First-principles data

r2SCAN+rVV10 run on SiHCl₃ adsorption on hydroxylated hexagonal La₂O₃(0001), OH coverage 10.0 nm⁻², molecular adsorption, coverage 0.83 nm⁻² (remark: one of several forms of this termination; the surface is metastable, as it has a lower form; at best metastable, as a reacted form is lower in r2SCAN+rVV10) finished: shortest bond from adsorbate H to surface La = 2.57 Å, shortest bond from adsorbate Si to surface O = 1.78 Å, d_min(H···Cl) for O-H···Cl hydrogen bonds donated by the surface = 2.49 Å, maximum change in Si–Cl bond length upon adsorption = 0.252 Å, maximum change in Si–H bond length upon adsorption = 0.050 Å